DFT results

antipolar Pbca-Hf0.5Zr0.5O2 with 6.25% of the host cations replaced by lanthanum and 1.56% of the oxygen sites left vacant to compensate, epitaxially strained to the (111) plane of the polar phase at +1% biaxial strain, in its own lowest-energy orientation, single Hf15Zr15La2O63 SQS by r²SCAN+rVV10 => average AIM (Bader) charge of La 2.14 e, average AIM (Bader) charge of Hf 2.73 e, average AIM (Bader) charge of Zr 2.68 e, average AIM (Bader) charge of O -1.36 e